Crystal, Symmetry, System, Functional, Result
SmPtSi, I41md, -, HSE06, net moment 1.79 μB/atom
lithium niobate-type magnesium titanium trioxide, -, "W_Mg, site fraction 1/8", PBEsol, net spin moment of the cell 2 μB
CoCr2Se4(110) surface, C2/m, 6.8 Å thick film, MACE-MPA-0 (machine-learned potential), surface energy 0.50 J/m2
RuAgF6, P-31c, "Fe_Ru, site fraction 1/6", r2SCAN, lattice constant a 5.166 Å; lattice constant c 10.04 Å; mean distance from the doped site to its 6 nearest neighbours 1.805 Å; change in volume per atom -1.319 %